First-principles data

With DFT-r2SCAN, we obtain for Ni5GaAs2 (space group Immm) a mean Bader basin volume (Ni) of 11.2 Å³, a mean Bader basin volume (Ga) of 13.0 Å³ and a mean Bader basin volume (As) of 15.9 Å³.

With DFT-r2SCAN, we obtain for YCuSi₃ (space group P2/m) a mean Bader basin volume (Y) of 15.0 Å³, a mean Bader basin volume (Cu) of 14.7 Å³ and a mean Bader basin volume (Si) of 18.4 Å³.

Calculations on Cs6SrCl8 (space group R-3) with r2SCAN+rVV10 yield a mean Bader basin volume (Cs) of 37.5 Å³, a mean Bader basin volume (Sr) of 18.5 Å³ and a mean Bader basin volume (Cl) of 36.5 Å³.

Calculations on CaLaMg₂Ag₄ (space group R3̄m) with DFT-r2SCAN yield a mean Bader basin volume (Ca) of 13.8 Å³, a mean Bader basin volume (La) of 22.7 Å³, a mean Bader basin volume (Mg) of 9.0 Å³ and a mean Bader basin volume (Ag) of 31.9 Å³.

With DFT-r2SCAN, we obtain for PtAuZn₆ (space group C2/m) a mean Bader basin volume (Pt) of 20.5 Å³, a mean Bader basin volume (Au) of 20.1 Å³ and a mean Bader basin volume (Zn) of 12.9 Å³.

With DFT-r2SCAN, we obtain for MgRuAl (space group I4mm) a mean Bader basin volume (Mg) of 5.6 Å³, a mean Bader basin volume (Ru) of 29.8 Å³ and a mean Bader basin volume (Al) of 10.7 Å³.

Calculations on Sr₅Ge₅Si₂ (space group C2/m) with DFT-r2SCAN yield a mean Bader basin volume (Sr) of 20.5 Å³, a mean Bader basin volume (Ge) of 34.0 Å³ and a mean Bader basin volume (Si) of 24.4 Å³.

Calculations on Ca₂FeIr₃Ge₄ (space group P4̄m2) with DFT-r2SCAN yield a mean Bader basin volume (Ca) of 13.1 Å³, a mean Bader basin volume (Fe) of 13.8 Å³, a mean Bader basin volume (Ir) of 24.3 Å³ and a mean Bader basin volume (Ge) of 16.4 Å³.

With DFT-r2SCAN, we obtain for La3Co2Sn3 (space group C2/m) a mean Bader basin volume (La) of 23.8 Å³, a mean Bader basin volume (Co) of 17.1 Å³ and a mean Bader basin volume (Sn) of 30.9 Å³.

With DFT-r2SCAN, we obtain for BaPdO₂ (space group Cmcm) a mean Bader basin volume (Ba) of 24.8 Å³, a mean Bader basin volume (Pd) of 17.9 Å³ and a mean Bader basin volume (O) of 13.9 Å³.

Calculations on Rb₂HgPo (space group Fm3̄m) with r2SCAN+rVV10 yield a mean Bader basin volume (Rb) of 29.0 Å³, a mean Bader basin volume (Hg) of 42.6 Å³ and a mean Bader basin volume (Po) of 60.2 Å³.

With r2SCAN+rVV10, we obtain for C₁₆H₁₀Br₂F₄N₂ (space group P1̄) a mean Bader basin volume (C) of 9.7 Å³, a mean Bader basin volume (H) of 6.4 Å³, a mean Bader basin volume (N) of 10.7 Å³, a mean Bader basin volume (Br) of 37.6 Å³ and a mean Bader basin volume (F) of 15.7 Å³.

With r2SCAN+rVV10, we obtain for Rb₂NaYbBr₆ (space group Fm3̄m) a mean Bader basin volume (Rb) of 32.4 Å³, a mean Bader basin volume (Na) of 8.6 Å³, a mean Bader basin volume (Yb) of 14.2 Å³ and a mean Bader basin volume (Br) of 41.8 Å³.

With r2SCAN+rVV10, we obtain for Sr₃LaAs₃ (space group P2₁3) a mean Bader basin volume (Sr) of 20.1 Å³, a mean Bader basin volume (La) of 24.6 Å³ and a mean Bader basin volume (As) of 40.3 Å³.

With DFT-r2SCAN, we obtain for TiCoRhIr (space group Pmmm) a mean Bader basin volume (Ti) of 8.6 Å³, a mean Bader basin volume (Co) of 11.1 Å³, a mean Bader basin volume (Rh) of 15.9 Å³ and a mean Bader basin volume (Ir) of 18.2 Å³.

With DFT-r2SCAN, we obtain for LaMgAg₂Au₄ (space group R3̄m) a mean Bader basin volume (La) of 21.1 Å³, a mean Bader basin volume (Mg) of 5.8 Å³, a mean Bader basin volume (Ag) of 18.3 Å³ and a mean Bader basin volume (Au) of 24.9 Å³.

Calculations on Fr₃Pu₂Cl₈ (space group P1̄) with r2SCAN+U yield a mean Bader basin volume (Fr) of 44.5 Å³, a mean Bader basin volume (Pu) of 22.9 Å³ and a mean Bader basin volume (Cl) of 36.7 Å³.

Calculations on OsAsTe (space group P2₁/c) with DFT-r2SCAN yield a mean Bader basin volume (Os) of 18.2 Å³, a mean Bader basin volume (As) of 18.2 Å³ and a mean Bader basin volume (Te) of 23.9 Å³.

With DFT-r2SCAN, we obtain for La₅Ru₃Ge₂ (space group I2₁3) a mean Bader basin volume (La) of 23.8 Å³, a mean Bader basin volume (Ru) of 25.5 Å³ and a mean Bader basin volume (Ge) of 23.0 Å³.

With r2SCAN+rVV10, we obtain for Ba4Bi3 (space group I-43d) a mean Bader basin volume (Ba) of 31.3 Å³ and a mean Bader basin volume (Bi) of 57.3 Å³.

Calculations on C15 EuPt₂ with DFT-r2SCAN yield a mean Bader basin volume (Eu) of 17.6 Å³ and a mean Bader basin volume (Pt) of 20.2 Å³.

Calculations on KEuMnO₃ (space group Cmcm) with r2SCAN+U yield a mean Bader basin volume (K) of 21.8 Å³, a mean Bader basin volume (Eu) of 16.6 Å³, a mean Bader basin volume (Mn) of 11.5 Å³ and a mean Bader basin volume (O) of 18.8 Å³.

Calculations on CsSc₃(SeO₃)₂F₆ (space group P3̄m1) with DFT-r2SCAN yield a mean Bader basin volume (Cs) of 37.7 Å³, a mean Bader basin volume (Sc) of 8.3 Å³, a mean Bader basin volume (Se) of 16.5 Å³, a mean Bader basin volume (O) of 17.2 Å³ and a mean Bader basin volume (F) of 16.0 Å³.

Calculations on LiScF4 (space group I41/a) with DFT-r2SCAN yield a mean Bader basin volume (Li) of 2.9 Å³, a mean Bader basin volume (Sc) of 8.0 Å³ and a mean Bader basin volume (F) of 12.8 Å³.